First-principles data

compound	symmetry	system	theory	remark	result
CCHO on Ru(0001)	-	-	rev-vdW-DF2	-	shortest bond from adsorbate C to surface Ru 2.00 Å; shortest bond from adsorbate O to surface Ru 2.08 Å; C-C bond length within the adsorbate 1.45 Å; C-H bond length within the adsorbate 1.10 Å; C-O bond length within the adsorbate 1.33 Å
β-Ga₂O₃	C2/m, No. 12	point defect Zn_Ga, charge 0, spin 1/2, on the Ga site with 4 O at a mean 1.84 Å, about Cs symmetry, nucleus: Ga with 6 O at 1.93 to 2.14 Å, 4.7 Å from the atom with the most spin, mean of 2 alike	HSE06	the isotropic part lacks core polarization	principal ⁶⁹Ga hyperfine value (smallest in size) -2.99 MHz; principal ⁶⁹Ga hyperfine value (middle in size) -3.90 MHz; principal ⁶⁹Ga hyperfine value (largest in size) -3.96 MHz
amorphous Ta₂O₅ with 4.7 OH/nm²	-	reaction O-H* + RuCp2 → O-Ru(C5H5)* + CpH (RuCp2 = bis(cyclopentadienyl)ruthenium), 1.27 nm² cell	HSE06-D3(BJ)//r2SCAN+rVV10	not checked against measurements; one patch of a glass that a learned potential made; the slab has a lower form	reaction energy (from the separated reactants to the adsorbed products) -0.12 eV; reaction energy (from the separated reactants to the separated products) 1.21 eV; desorption energy of the gaseous product 1.33 eV
Si	Fd-3m	interstitial Ni at the Lomer edge dislocation, Burgers vector 1/2⟨110⟩, line along ⟨110⟩, glide plane (001), core structure: 5/7 ring, one defect per 15.4 Å of line	dielectric-dependent r2SCAN hybrid on r2SCAN geometries	the same calculation in r2SCAN missed its lab check; the crystal between the cell's cores is strongly sheared	binding energy to the dislocation (positive if they attract, charge 0) 0.42 eV